First-principles data

r²SCAN run on shandite-type Pd3Tl2S2 finished: density = 9.29 g/cm^3, formation energy with respect to competing phases = -20 meV atom⁻¹, cohesive energy per atom = 3.61 eV atom⁻¹, electronic DOS g(E_F) = 0.50 per eV per atom
r²SCAN run on Zr30RuSn18Si5 (R-3m) finished: bulk modulus B = 117 GPa